Computed values

formula; case; method; remark; initial-state O 1s core-level shift (CLS) from the mean O binding energy in the defect-free film [eV]; O 1s binding energy shift in the initial-state approximation, relative to the same atom without the defect [eV]
amorphous In-Zn oxide (In:Zn = 1:2); "O atom (bonded to 4 Zn; 3.50 Å from the defect) at an O vacancy with one H 2.4 Å away (charge -1; as H on metal; the missing O was bonded to 2 In and 2 Zn; the metals nearest to the vacant site are In at 1.8 Å, Zn at 2.2 Å, In at 2.4 Å, Zn at 2.4 Å and Zn at 3.5 Å)"; DFT-r2SCAN; "not checked against measurements; a learned potential made the glass; it may ionize in a larger cell; metals trap two of the electrons, and in HSE06 such forms are almost never as stable as charge +1; without the cell's charged background, about 0.2 eV higher per unit of positive charge; with the core hole its sign may differ"; 0.04; 0.12